{"compound": "Co3Pd8", "space_group": "C2/m", "method": "DFT (r2SCAN)", "V/N [Å³ per atom]": 14.1}
{"compound": "ZnCoF6", "space_group": "R-3", "method": "DFT (r2SCAN)", "V/N [Å³ per atom]": 12.0}
{"compound": "Sc3Pt2", "space_group": "I4/mmm", "method": "r2SCAN+rVV10", "V/N [Å³ per atom]": 18.7}
{"compound": "Zr8O3N2", "space_group": "C2/m", "method": "DFT (r2SCAN)", "V/N [Å³ per atom]": 14.9}